First-principles data

Al-substituted polar orthorhombic Hf0.5Zr0.5O2 with Al on 6.25% of cation sites and 1.56% of the O sites vacant to compensate it, fully relaxed (zero stress), one Hf15Zr15Al2O63 SQS realization, single ferroelectric domain, Voigt axes 1 ∥ long lattice vector and 3 ∥ P counted from fluorite | GGA-PBEsol (remark: not checked against measurements) | piezoelectric charge coefficient (d33): -2.2 pm/V | piezoelectric charge coefficient (d31): -4.9 pm/V | piezoelectric charge coefficient (d32): -2.5 pm/V | piezoelectric charge coefficient (d15): -7.0 pm/V | piezoelectric charge coefficient (d24): 16.3 pm/V | thin-film piezoelectric coefficient d33,f along c, substrate-clamped: -4.26 pm/V
otherwise hydrogen-covered silicon (001)-(2×1) surface with SB steps in the rebonded configuration, reaction SiH2Cl* + H* → SiH2* + HCl(g) (elimination from an adsorbed fragment; the group's Cl leaves with the other site's H, and its Si atom bonds to that site) at two neighbouring rebonded atoms at a step's foot (Si-SiH2Cl and Si-H), A = 4.73 nm² per surface cell | HSE06-D3(BJ)//r²SCAN+rVV10 (remark: not checked against measurements) | ΔE‡: 2.86 eV | reverse reaction barrier relative to the adsorbed product state: 1.04 eV
gas-phase reaction Li(thd) → Li + thd, thd: 2,2,6,6-tetramethyl-3,5-heptanedionato | PBE0-D3(BJ) (remark: not checked against measurements) | reaction enthalpy for bond cleavage at 298 K: 473.2 kJ/mol | entropy of reaction at 298 K and 1 bar: 155 J/(mol K)
polar o-ZrO2 with 6.25% of the cations replaced by Si, (111) film, equibiaxial strain +1%, one SQS realization (Zr30Si2O64), lowest unconstrained path found for polarization switching in 32 f.u. | r²SCAN+rVV10 (remark: the polar phase is strongly distorted) | transition-state cell volume normalised by the number of cation sites: 34.03 Å³ | theoretical bandgap energy (at the transition state): 4.4 eV
one excess Ba atom in organosilicate low-k dielectric (SiCOH) with 1/4 of bridges as CH2, q = +2 e, averaged over the simulation cells | r²SCAN (remark: the glass is a bond-switching model) | Ba Bader charge, initial configuration of migration: 1.70 e | net magnetic moment (spin) before the hop: 0 μB | shortest interatomic distance to Ba in the initial state of migration: 2.66 Å | E_strain(IS) of the amorphous host, migration: 1.16 eV
gas-phase reaction e + MoH6 → MoH5⁺ + H + 2e with rearrangement of the fragment ion | B2GP-PLYP-D3(BJ)//ωB97X-D3(BJ) (remark: not checked against measurements) | minimum energy thermochemically required for the reaction at 0 K: 9.97 eV
amorphous HfO2 surface bearing 6.7 OH groups per nm², butyl(dimethylamino)dimethylsilane adsorbed, A = 1.19 nm² per cell | transition-state theory on optB88-vdW//r²SCAN+rVV10 (remark: not checked against measurements; crowded by its periodic images; one patch of a glass that a learned potential made) | Arrhenius activation energy of molecular desorption at 250 °C: 1.37 eV | log10 of the rate coefficient for molecular desorption in s⁻¹ at 150 °C: 4.1 | log10 of the rate coefficient for molecular desorption in s⁻¹ at 250 °C: 7.2 | log10 of the rate coefficient for molecular desorption in s⁻¹ at 350 °C: 9.3 | log10 of the rate coefficient for molecular desorption in s⁻¹ at 450 °C: 10.8
HfO2:Al,Nb (12.5 and 12.5 cat%, respectively) in the monoclinic P21/c phase, fully relaxed Hf24Al4Nb4O64 supercell, one special quasi-random structure | r²SCAN+rVV10 | ECN of Al: 5.2 | average bond length of Al: 1.926 Å | ECN of Hf: 6.5 | average bond length of Hf: 2.113 Å | ECN of Nb: 6.3 | average bond length of Nb: 2.025 Å
CuCl2 in its bulk form [C2/m], etch reaction CuCl2(s) + HCOOH(g) → CuCl(HCOO)(g) + HCl(g) | HSE06-D3(BJ)//r²SCAN+rVV10 (remark: only r2SCAN+rVV10 has a lab check's verdict) | overall reaction energy, normalized per atom removed: 2.20 eV
Si dangling bond bonded to two Si atoms and one Ge atom near the interface of a HfO2/SiO2 gate stack on strained Si0.5Ge0.5(001), Si0.5Ge0.5 at the in-plane lattice constant of Si, interface 4: lower (001) face of Si0.5Ge0.5 abutting SiO2, 0.6 Å into Si0.5Ge0.5 | HSE (remark: one site in one model) | M_tot (spin) for charge state -1: 0.00 μB | shortest bond length of the Si atom, to Si, charge state -1: 2.359 Å | IAO charge of the Si atom, charge state -1: -0.30 e
a-AlN, one Ar atom, most stable site in a single supercell, center 2.19 Å from the nearest unperturbed host atom, shortest guest–host distance d(Ar–N) = 2.46 Å, static | r²SCAN+rVV10 (remark: a learned potential made the glass) | harmonic vibrational frequency of the guest's highest mode with the glass atoms frozen: 330 cm-1 | harmonic vibrational frequency of the guest's 2nd highest mode with the glass atoms frozen: 200 cm-1 | 3rd largest harmonic wavenumber of the guest species with the host immobilized: 170 cm-1
beta-SiC, La_Si, [defect] = 1×10²⁰ cm⁻³, q = -1, ignoring scattering from mobile carriers | HSE06 (partly with r²SCAN force constants) + T-matrix and Boltzmann transport (remark: the same calculation in r2SCAN missed its lab check on dopants that give free carriers; the defect's scattering is probably a little low; from a small supercell, whose images affect the defect strongly) | average rate of phonon scattering by defects at 2 THz: 5.6 ns⁻¹ | average rate of phonon scattering by defects at 3 THz: 840 ns⁻¹ | average rate of phonon scattering by defects at 4 THz: 140 ns⁻¹ | average rate of phonon scattering by defects at 6 THz: 69 ns⁻¹ | average rate of phonon scattering by defects at 8 THz: 110 ns⁻¹ | average rate of phonon scattering by defects at 12 THz: 84 ns⁻¹
gas-phase dissociation MoCp2(OH)2⁺ → MoCp(OH)2⁺ + Cp | ωB97M-V//ωB97X-D3(BJ) (remark: not checked against measurements; a ground state's spin is unsure) | energy change on dissociation at 0 K: 2.38 eV
an O vacancy with added S near the interface of amorphous Al2O3 on amorphous InGaZnO4, 0.2 Å into the amorphous InGaZnO4 from interface 1 | r²SCAN (remark: one site in one model; a lower structure may be missing; includes a wider rearrangement of the stack; not checked against measurements) | S binding energy with EF at the valence band edge of a-InGaZnO4 (free-atom reference, positive = bound): 4.94 eV | detachment energy of sulfur as a free atom when the Fermi level lies at midgap of amorphous InGaZnO4: 3.43 eV
bare Cu(111), MoCl5 adsorbed on a full inhibitor layer of 3-hexyne (bound by hexyne → C6H9* + ½ H2; 2.7 per nm²), less one molecule per cell,, 1.48 nm² cell | rev-vdW-DF2//r²SCAN+rVV10 (remark: not checked against measurements; the inhibitors move aside, over an unknown barrier) | adsorption energy of the intact molecule, negative when bound: -2.57 eV
surface reaction SiBr3N(CH3)2* → N(CH3)2* + SiBr3* on the Si termination of TiSi(210) indexed with b < c < a | harmonic transition-state theory on RPBE//rev-vdW-DF2 | log10 of the reverse reaction rate per site in s⁻¹ at unit coverages and 300 °C: -7.2 | base-10 logarithm of the reactive sticking coefficient at 300 °C: -21.1